Computed values

tetragonal ordered ZnS₀.₂₅Te₀.₇₅(100) surface (I4̄2m), 11.8 Å thick layer by PBEsol+D3 → electron affinity (EA) 3.67 eV
CaPb4S5 (Immm), (001) surface, 10.4 Å film by DFT-PBEsol → electron affinity (EA) 3.79 eV
Na2HfI6 (R-3), sheet, 2 layers by rev-vdW-DF2 → electron affinity (EA) 4.27 eV
InGa5TeSe5 (Cm), sheet, 2 layers by HSE06+D3 (remark: doubtful) → electron affinity (EA) 3.68 eV